DFT results

Q: What does r2SCAN+rVV10 give for Pb(111) [Fm$\bar{3}$m]/Ru$_{2}$B$_{3}$(10$\bar{1}$0) [P6$_{3}$/mmc]?
A: The ideal work of separation is 2.09 J m⁻², the d$_{min}$ (film–substrate) is 2.65 Å and the ΔΦ (Pb relative to Ru$_{2}$B$_{3}$) is -1.39 eV.

Task: estimate the r2SCAN+rVV10 result for BeO(0001)A [P6$_{3}$mc]/LaGaO$_{3}$(110) [Pnma].
Answer: ideal work of separation 2.60 J m⁻², d$_{min}$ (film–substrate) 1.51 Å and interface dipole -0.85 eV

Task: estimate the r2SCAN+rVV10 result for Ho(0001) [P6$_{3}$/mmc]/TiTc(110) [Pm$\bar{3}$m].
Answer: ideal work of separation 3.55 J m⁻², d$_{min}$ (film–substrate) 2.87 Å and ΔΦ (Ho relative to TiTc) -1.21 eV

Task: estimate the r2SCAN+rVV10 result for Fe(110) [Im$\bar{3}$m]/Ca$_{2}$V$_{2}$O$_{7}$(101) [P$\bar{1}$] (remark: this method failed a lab check: work of separation).
Answer: ideal work of separation 1.06 J m⁻²

Q: What does r2SCAN+rVV10 give for MoSi$_{2}$(001) [I4/mmm]/Er(0001) [P6$_{3}$/mmc]?
A: The ideal work of separation is 4.25 J m⁻², the d$_{min}$ (film–substrate) is 2.77 Å and the ΔΦ (MoSi$_{2}$ relative to Er) is 1.26 eV.

Q: What does r2SCAN+rVV10 give for Ru(10$\bar{1}$0) [P6$_{3}$/mmc]/ZnCN$_{2}$(100) [I$\bar{4}$2d] (remark: this method failed a lab check: work of separation)?
A: The ideal work of separation is 1.26 J m⁻².

Task: estimate the r2SCAN+rVV10 result for Cd(0001) on Hf-ended SrHfO3(010) (orthorhombic perovskite structure) (remark: this method failed a lab check: a work of adhesion's change between two substrates).
Answer: ideal work of separation 0.73 J m⁻², work of adhesion W$_{ad}$ (at most 2γ_metal) 0.73 J m⁻² and wetting angle 54 °

Q: What does r2SCAN+rVV10 give for PrPt$_{2}$(100) [Fd$\bar{3}$m]/FeS$_{2}$(100) [Pa$\bar{3}$] (remark: this method failed a lab check: work of separation)?
A: The ideal work of separation is 2.06 J m⁻².